DFT results

V3GaO9 (C2/m, #12) was studied in r²SCAN+U (remark: without LO-TO splitting), where its ω_max(Γ) equals 1070 cm^-1. AlGaAg2Se4 (I-4, #82) was studied in hybrid DFT (HSE06), where its calculated Eg equals 1.84 eV. Zn2SrAs2 (P-3m1, #164) was studied in DFT (r2SCAN), where its lattice contribution to the thermal conductivity at 300 K, maximized over direction (Boltzmann equation, r2SCAN functional) equals 5.87 W/mK. Within r²SCAN+rVV10, Sn2TeSe (Pm, #6) is found to have an incompressibility of 34 GPa. Within r²SCAN+U, CoAs2O6 (P-31m) is found to have a r2SCAN+U BTE phonon MFP at 50% thermal conductivity accumulation at 300 K of 49.7 nm and a four-phonon contribution to the total scattering rate of heat-carrying phonons at 300 K (BTE, r2SCAN+U) of 4.5 %. Li2FeScSi4O12 (C2) was studied in r²SCAN+U, where its volume per atom equals 10.8 Å³/atom. ZrFeSbO6 (P312, #149) was studied in hybrid DFT (HSE06), where its calculated Eg equals 3.57 eV. the (112) In5IrSr surface (P4/mmm, #123) was studied in DFT (r2SCAN), where its specific surface energy equals 0.76 J/m². Sn2TiO6 (P-421m, #113) was studied in DFT (r2SCAN), where its ΔEf equals -2.32 eV atom⁻¹. Y5Si2Sb2 (Cmce, #64) was studied in DFT (r2SCAN), where its density equals 5.26 g/cm3, its energy above the convex hull of competing phases equals -8 meV per atom, its E_coh per atom equals 4.97 eV atom⁻¹ and its total density of states (TDOS) at EF equals 0.69 per eV per atom. VIn2O5 (Pnma, #62) was studied in r²SCAN+U, where its frequency of the softest optical mode at the Brillouin-zone center equals 72 cm^-1. the (100) GaZnAgSe3 surface (C2221, #20) was studied in DFT (r2SCAN), where its specific surface energy equals 0.43 J/m². Within DFT (r2SCAN), Pd2Fe (I41/amd, #141) is found to have a net magnetic moment μ of 1.32 Bohr magnetons per atom. Within r²SCAN+rVV10, BiSe2 (C2/m, #12) is found to have a lattice thermal conductivity along the a axis at 300 K from the Boltzmann transport equation with r2SCAN of 1.13 W/mK, a component of the lattice thermal conductivity tensor along b at 300 K (DFT-r2SCAN, BTE) of 1.99 W/mK, a r2SCAN BTE lattice thermal conductivity along c at 300 K of 0.80 W/mK, a Λ at κ_cum/κL = 0.5 (r2SCAN phonon BTE, 300 K) of 17.0 nm, a κL (avg., isotopically pure, 300 K, r2SCAN-BTE) of 1.21 W/mK and a τ_4ph⁻¹/τ_tot⁻¹ for heat-carrying modes (r2SCAN-BTE, T = 300 K) of 10.6 %. huntite-type SmAl3B4O12 was studied in the free ion's multiplets, where its effective paramagnetic moment μ_eff of the isolated f-electron ion at 300 K equals 1.6 Bohr magnetons. InGeO2 (R3m, #160) was studied in DFT (r2SCAN), where its ΔEf equals -1.23 eV atom⁻¹. SrPd2Au4 (I4/mmm) was studied in Ziman's formula (on r²SCAN's electron-phonon coupling, with PBEsol's spin-orbit correction), where its temperature coefficient of the phonon-limited resistivity at 300 K (r2SCAN, with any spin-orbit correction) equals 0.344 % per K. Ta15K2O32 (R-3, #148) was studied in DFT (r2SCAN), where its net transport spin polarization along the majority-spin direction equals -100 %, its min. plasma freq. over all directions equals 0.05 eV, its maximum plasma frequency over all directions equals 0.47 eV, its ρ × λ equals 266.0 10⁻¹⁶ Ω m², its ρλ along the best axis equals 180.3 10⁻¹⁶ Ω m² and its rms Fermi velocity equals 0.64 10⁵ m/s. Sn2Mn3 (Pnma, #62) was studied in DFT (r2SCAN), where its calculated Eg equals 0.00 eV. Within DFT (r2SCAN), the (10-10) quartz-type BPO4 surface (P3121, #152) is found to have a specific surface energy of 1.07 J/m². AlZn2CuS4 (I-4, #82) was studied in hybrid DFT (HSE06), where its calculated Eg equals 3.05 eV. Within Boltzmann equation in r²SCAN+rVV10, Be2ZnTe3 (Cc, #9) is found to have a wave-like tunneling fraction of the lattice thermal conductivity at 300 K from the Boltzmann transport equation with r2SCAN of 0.55 %, a ratio of maximum to minimum directional lattice thermal conductivity at 300 K from the Boltzmann transport equation with the r2SCAN functional of 1.17, a minimum principal component of κph(300 K) from the BTE at the r²SCAN level of 16.70 W/mK, an average relative linewidth ⟨Γ/ω⟩ at 300 K from the r2SCAN phonon Boltzmann equation of 0.49 % and a direction-averaged lattice thermal conductivity κL at 300 K from dispersion-corrected r2SCAN of 18.2 W/mK. Within PBEsol, harmonic, Ga4SbAs3 (P-43m) (element: Sb) is found to have a minimum PBEsol ω_opt at Γ (< 0 if imaginary) of 65 cm^-1, a highest zone-centre vibrational frequency in PBEsol neglecting LO–TO splitting of 249 cm^-1, a PBEsol frequency of the softest cell-doubling mode (negative values denote imaginary modes) of 50 cm^-1, a most negative phonon frequency (PBEsol, 0 if no imaginary modes) of 0 cm^-1, a highest phonon frequency calculated with PBEsol of 259 cm^-1 and an average phonon frequency (PBEsol) of 166 cm^-1. CdBiO3 (R3, #146) was studied in AMSET without the carriers' screening of phonons (r²SCAN's bands fitted to HSE06's, with spin-orbit coupling), where its μn at 900 K from AMSET equals 2 cm²/(V s), its AMSET-calculated power factor (PF) at 900 K, maximised over electron concentration equals 4.1 μW/(cm K²), its Seebeck coefficient calculated with AMSET at 900 K and an electron concentration of 10¹⁹ cm⁻³ equals -484 μV K⁻¹, its peak dimensionless figure of merit for electron carriers at 900 K with an assumed phonon thermal conductivity κph equals 0.29, its second-best-axis μn at 900 K computed with AMSET equals 1 cm²/(V s) and its inverse electron lifetime due to polar phonons in the impurity-free crystal at 900 K equals 624.3 per ps.